Calculated properties

According to ωB97M-V/SMD//B3LYP-D4, the aqueous oxidation of the Si-Si bond of Si(SiH3)(CH3)(OH)-SiH3 (a cluster model of silicon with carbon) by HO2⁻ (3 further explicit waters, etchant at 1 mol/L, multistep oxidation) (remark: this method missed its lab check; the change with temperature is unreliable) has a Δ‡G at 80 °C (greatest increase from the reactants or any preceding local minimum) of 36.9 kJ mol⁻¹ and a log₁₀(k_TST/s⁻¹) per bond (80 °C, [etchant] = 1 M) of 7.4.

According to r2SCAN+rVV10, TiN(100) slab, initially bare, with H surface coverage of 16.8 atoms per square nanometre (surface area of 0.71 nm² per cell) (remark: a rebuilt layer, which a real surface needn't reach) has a mean QTAIM (Bader) atomic charge in the starting surface, surface Ti subsequently bonded to 1 added H of 1.82 e, a mean net atomic charge (Bader) after modification, surface Ti with 1 added H neighbours of 1.80 e, an average initial length of the Ti–N back bonds left unbroken by the modification, for surface Ti atoms that bond to 1 added H of 2.100 Å and a mean bond distance from surface Ti carrying 1 added H to its back-bonded N neighbours, intact bonds, after modification of 2.112 Å.

According to GGA-PBEsol, Sc3P2 [Pnma, No. 62] (at the r2SCAN equilibrium geometry, lattice constants ordered b < a < c) has an average Fermi velocity of 2.18 ×10⁵ m/s.

At the r²SCAN level, Mg_Ti in titanium trialuminide (TiAl3) [I4/mmm, No. 139] (rich limits from the elemental reference phases or the onset of spontaneous vacancy formation, neglecting secondary compound phases) (remark: not checked against measurements) shows an E_sol(Mg), Ti-rich, μ_Mg = E_bulk(Mg) of 2.17 eV and an E_sol(Mg), Al-rich, μ_Mg = E_bulk(Mg) of 0.43 eV.

At the rev-vdW-DF2 level, SiH4 adsorbed on the mixed cobalt/silicon-terminated (100) face of CoSi already covered with 8.5 chlorine atoms per square nanometer (in-plane cell area 1.17 nm²) (remark: the surface itself rearranges) shows a Bader net charge Q_ads of 0.01 e, an adsorbate-induced work function change of -0.01 eV and a top harmonic vibrational frequency of the adsorbed species of 2181 1/cm.

According to r2SCAN-D4/SMD//B3LYP-D4 with 12 explicit outer waters, the addition of neutral C3H4O4 to [Si(OH)4] yielding [Si(C3H3O4)(OH)3(H2O)] in aqueous medium (ligand, in any protonation state: malonate) (remark: not checked against measurements, and ωB97M-V/SMD's mean absolute error on binding constants is 1.8 log units) has a log K value for the reaction at 25 °C of -7.1.

At the r2SCAN on r2SCAN+rVV10 geometries level, the (11-20)-plane 180° domain wall of wz-Al0.917Mg0.042Ti0.042N (armchair inversion domain boundary, single random configuration of 240 sites) (remark: not checked against measurements) shows a wall energy of 265 mJ/m² and a mean barrier for uniform one-step translation of the domain wall without kinks or nuclei of 289 mJ/m².

According to RPBE on rescaled PBEsol geometries, a free-standing 1.26 nm diameter [111] nanowire of CoAl [Pm-3m] (54 atoms per repeat, as Al27Co27) (remark: this method missed its lab check on elements' work functions) has a work function Φ of 4.55 eV.

At the r2SCAN (VASP) level, interstitial Cu at the intrinsic stacking fault on (111) in InSb [F-43m] (charge +1, relative to its lowest site in the bulk on the polar fault's lower-energy side) (remark: not checked against measurements; a relaxation didn't converge; uncertain by about 0.005 eV from the potential step across the fault) shows a defect site energy at a distance of 0.2 Å from the central plane of the fault in the anion-face direction (coordination: 3 Sb, 3 In) of -0.057 eV, a site energy at 1.9 Å from the fault center toward the cation face, next to 3 Sb and 3 In of -0.055 eV, a site energy at 3.6 Å from the fault center toward the cation face, next to 3 Sb and 3 In of -0.029 eV, a defect site energy at a distance of 4.0 Å from the central plane of the fault in the anion-face direction (coordination: 3 Sb, 3 In) of -0.008 eV, a site energy at 5.3 Å from the fault center toward the anion face, next to 4 Sb of 0.171 eV and a defect site energy at a distance of 5.6 Å from the central plane of the fault in the anion-face direction (coordination: 3 Sb, 3 In) of 0.000 eV.

At the GGA-PBEsol level, the Σ13 (001) twist grain boundary in fcc Al (remark: not checked against measurements) shows a W_sep (work of separation) of 1.79 J/m2.

According to r2SCAN + T-matrix and Boltzmann transport, P on Sb's site in AlSb [F-43m] (neutral, 1e20 defects/cm³) (remark: this method missed its lab check) has a ⟨τ_ph-def⁻¹⟩ at 0.5 THz of 0.042 ns⁻¹, a ⟨τ_ph-def⁻¹⟩ at 1 THz of 0.74 ns⁻¹, a ⟨τ_ph-def⁻¹⟩ at 1.5 THz of 5.7 ns⁻¹, a ⟨τ_ph-def⁻¹⟩ at 2 THz of 26 ns⁻¹ and a ⟨τ_ph-def⁻¹⟩ at 3 THz of 88 ns⁻¹.

According to HSE06, wurtzite AlN co-doped with Zn (16.7% of cation sites) and Zr (16.7% of cation sites) (no applied stress, one SQS realization with cell contents Al32Zn8Zr8N48) (remark: the same calculation in r2SCAN+rVV10 missed its lab check) has an ε∞ (E ⊥ c) of 4.97 and an out-of-plane optical dielectric constant (parallel to c) of 5.14.